| compound | symmetry | theory | result |
|---|---|---|---|
| Tl3GaCr2Te6 | C2/m | HSE06 | theoretical band-gap energy 0.00 eV |
| ScPd2Au | Pmmn | r²SCAN | theoretical band-gap energy 0.00 eV |
| TiRh3Al2 | P4/mmm | r²SCAN | cell volume per atom 13.8 A^3/atom |
| CrNi6Au | P4/mmm | r²SCAN | d ln M/d ln V 2.14; bulk modulus 189 GPa |
| MgNi2O3 | Immm | HSE06 | theoretical band-gap energy 4.85 eV |
| SrY2TiN4 | Cmcm | r²SCAN | titanium electric field gradient (Vzz) 3.46 ×10²¹ V/m²; Ti quadrupolar asymmetry parameter ηQ 0.50; magnitude of the Ti quadrupole coupling constant 20.6 MHz; highest NQR transition frequency for Ti 4.31 MHz |
| K2CdBe2S4 | C2/m | r²SCAN | ⟨V_Bader⟩(K) 20.9 Å³; ⟨V_Bader⟩(Cd) 16.8 Å³; ⟨V_Bader⟩(Be) 2.1 Å³; ⟨V_Bader⟩(S) 31.3 Å³ |
| PSe2 | C2/m | r2SCAN+rVV10 | formation energy 0.06 eV/atom |
| Ba3TiMo2O9 | C2 | r2SCAN+U | B0 170 GPa |
| Mg2Pd3Cu | P-3m1 | r²SCAN | unscreened free-carrier plasma energy ħω_p 5.16 eV; lowest bare plasma energy over all polarisations 4.39 eV; lowest plasmon frequency 15.22 eV; −ε1/ε2 at 633 nm 0.74; solar absorptance αs (opaque) 33 %; luminous transmittance of a 10 nm thick film 33 % |
| Ni(VO)2(PO4)2 | P21/c | r2SCAN+U | CBM effective mass 5.80 m_0 |
| La2Rh5GaB2 | P4/mbm | r²SCAN | lightness in the CIE L*a*b* color space 73; CIELAB red-green coordinate a* 0.00; CIELAB b* 2; CIELAB chroma 2 |
| AlTaO4 (aluminum tantalate) | Pnc2 | r²SCAN | Al 3p orbital occupancy per atom 0.6; occupied Al 3p band center relative to the valence band maximum -4.14 eV; Ta 5d orbital occupancy per atom 2.3; occupied Ta 5d band center relative to the valence band maximum -4.30 eV; O 2p orbital occupancy per atom 5.0; occupied O 2p band center relative to the valence band maximum -2.91 eV |
| Ba2Au7Ga12 | P-3 | r²SCAN | resistivity × MFP, worst axis 20.7 ×10⁻¹⁶ Ω m² |
| ZrCuSi | Pnma | r²SCAN | B0 156 GPa |
| TaFe4Al3 | P4/mmm | r²SCAN | 11 component of the elastic stiffness tensor in Voigt notation 257 GPa; 12 component of the elastic stiffness tensor in Voigt notation 107 GPa; 13 component of the elastic stiffness tensor in Voigt notation 78.2 GPa; 33 component of the elastic stiffness tensor in Voigt notation 329 GPa; 44 component of the elastic stiffness tensor in Voigt notation 107 GPa; 66 component of the elastic stiffness tensor in Voigt notation 140 GPa |
| Ni3PdO | Pm-3m | HSE06 | largest magnitude of the magnetisation integrated over one Ni-centred atomic sphere 0.80 Bohr magnetons; largest magnitude of the magnetisation integrated over one Pd-centred atomic sphere 0.25 Bohr magnetons; largest magnitude of the magnetisation integrated over one O-centred atomic sphere 0.12 Bohr magnetons |
| Li2CaSiS4 | I-42m | r²SCAN | nearest-neighbour bond length d(Si–S) 2.13 Å; nearest-neighbour bond length d(Li–S) 2.43 Å; nearest-neighbour bond length d(Ca–S) 3.04 Å |
| SrAgSn2 | Cmcm | r²SCAN | DOS at EF with SOC 0.39 per eV per atom |
| Mn2CoRh9 | P4/mmm | r²SCAN | mean net atomic charge of Mn from Bader analysis 0.92 e; mean net atomic charge of Co from Bader analysis 0.51 e; mean net atomic charge of Rh from Bader analysis -0.26 e |
| Mg4In2Ga | Immm | r²SCAN | ⟨V_Bader⟩(Mg) 8.9 Å³; ⟨V_Bader⟩(In) 37.0 Å³; ⟨V_Bader⟩(Ga) 47.4 Å³ |
| RhPdPt | Pmmn | r²SCAN | mean net atomic charge of Rh from Bader analysis 0.16 e; mean net atomic charge of Pd from Bader analysis 0.05 e; mean net atomic charge of Pt from Bader analysis -0.21 e |
| Ca7Ni4Si13 | P4/m | r²SCAN | mean net atomic charge of Ca from Bader analysis 1.32 e; mean net atomic charge of Ni from Bader analysis -0.74 e; mean net atomic charge of Si from Bader analysis -0.48 e |
| CrP2O6 | C2/c | r2SCAN+U | Cr 3d orbital occupancy per atom 4.3; occupied Cr 3d band center relative to the valence band maximum -0.80 eV; P 3p orbital occupancy per atom 1.0; occupied P 3p band center relative to the valence band maximum -7.10 eV; O 2p orbital occupancy per atom 4.9; occupied O 2p band center relative to the valence band maximum -4.73 eV |
| Li2PbNpCl8 | P-1 | r2SCAN+rVV10 shifted to the HSE06 gap | principal refractive index at 589 nm (35° from b) 1.80; n(589 nm) at 44° from c 1.88; n(589 nm) at 47° from c 1.89 |
| CsPbAcSe3 | P21/m | r2SCAN+rVV10 | theoretical lowest direct bandgap including spin-orbit interaction 1.29 eV |
| W2MoAl | Ama2 | r²SCAN | average interband contribution to Im(ε) in the 800–2500 nm range 41 |
| Cs4AuBr3 | Cmmm | r2SCAN+rVV10 | formation energy -1.56 eV/atom |
| Nd5Tc2O12 | C2/m | r²SCAN | energy offset ΔE to the next same-spin valence band 0.00 eV |
| C18H4N2O4 | P21/c | r2SCAN+rVV10 | distance to the convex hull 354 meV/atom; atomization energy per atom 6.08 eV/atom; crystallographic density Dx 1.61 g/cc |
| Y6ZnIn5 | Cmmm | r²SCAN | 4d-projected local density of states at the Fermi level per eV per yttrium atom 0.72; 3d-projected local density of states at the Fermi level per eV per zinc atom 0.007; 5s-projected local density of states at the Fermi level per eV per indium atom 0.035; 5p-projected local density of states at the Fermi level per eV per indium atom 0.15 |
| Ba2Mn(PO4)2 | P21/c | r2SCAN+U | 44 component of the elastic stiffness tensor in Voigt notation 42.5 GPa; 55 component of the elastic stiffness tensor in Voigt notation 34.8 GPa; 66 component of the elastic stiffness tensor in Voigt notation 22.7 GPa; 15 component of the elastic stiffness tensor in Voigt notation -2.6 GPa; 25 component of the elastic stiffness tensor in Voigt notation 0.1 GPa; 35 component of the elastic stiffness tensor in Voigt notation 2.0 GPa |